DFT results

Within PBE0-D3(BJ), the gas-phase reaction B(OMe)3 + H2S → B(OMe)2(SH) + MeOH is found to have an absolute value of the TS imaginary frequency of 779 cm⁻¹, a d_TS(S-H), breaking bond of 1.725 Å, a d_TS(B-O), breaking bond of 1.522 Å, a transition-state O-H bond length (bond being formed) of 1.135 Å and a transition-state B-S bond length (bond being formed) of 2.365 Å.
the gas-phase reaction SiH2Me2 + NH3 → SiHMe2(NH2) + H2 was studied in PBE0-D3(BJ), where its absolute value of the TS imaginary frequency equals 1241 cm⁻¹, its d_TS(N-H), breaking bond equals 1.181 Å, its d_TS(Si-H), breaking bond equals 1.927 Å, its H···H separation in the TS geometry for the nascent bond equals 1.178 Å and its transition-state Si-N bond length (bond being formed) equals 1.893 Å.